Simulation summary

molybdenite (MoS<sub>2</sub>) (P6<sub>3</sub>/mmc, #194), molybdenum vacancy defect paired with selenium at the sulfur position (Vac<sub>Mo</sub>–Se<sub>S</sub>) / r²SCAN / (0/-1) charge transition level above the VBM 0.05 eV / (-1/-2) charge transition level above the VBM 0.55 eV
ScInO3 (R-3), Mg on Sc's site / r2SCAN with HSE06 band edges / unpaired electron count at charge +2 1 / unpaired electron count at charge +1 0.00 / unpaired electron count at charge 0 1 / unpaired electron count at charge -1 0.00
Cd<sub>2</sub>Tm (P6/mmm, #191), (0001) surface, outermost layer Tm, subsurface 2 Cd / r²SCAN / vacuum work function 2.83 eV
Al<sub>2</sub>BaInMg (Imm2, #44), (013) surface, outermost layer Mg, subsurface Al / r²SCAN / vacuum work function 3.38 eV
Ba2SiSe4 (P21/m), (011) surface, ending in Ba over 2 Se, from the bulk band edges / HSE / CBM depth below vacuum 1.76 eV
SrAlSiH (P3m1), (10-10) surface, ending in Sr over Si, from the bulk band edges / HSE / VBM depth below vacuum 2.45 eV
Ba<sub>2</sub>GeRh<sub>2</sub>Si (P4mm, #99) / r2SCAN+rVV10 / exfoliation energy (E<sub>exf</sub>) 40.3 meV/Å² / E<sub>exfol</sub>/atom 115 meV atom⁻¹ / density of states D(E<sub>F</sub>) of the free-standing layer 0.68 per eV per atom / electrostatic potential step across the monolayer 0.08 eV / monolayer thickness t (top to bottom atomic plane) 5.66 Å
C<sub>4</sub>Zr<sub>5</sub> (R-3m, #166), (10-11) surface, outermost layer Zr, subsurface C, Zr, C, Zr, Zr, C and C / r²SCAN / vacuum work function 3.40 eV